Simulation summary

[transition-state theory on CCSD(T)//ωB97M-V] gas-phase reaction Ir(C5Me5)(C2H4)2 + NH3 → Ir(NH2)(C2H4)2 + C5Me5H (remark: not checked against measurements; the saddle lies below the separated products; the barrier from the reactants' complex may be much higher): log10 of the rate per molecule in s⁻¹ under 100 Pa of the co-reactant (200 °C) = -21.1, log10 of the rate per molecule in s⁻¹ under 100 Pa of the co-reactant (300 °C) = -17.2, log10 of the rate per molecule in s⁻¹ under 100 Pa of the co-reactant (400 °C) = -14.4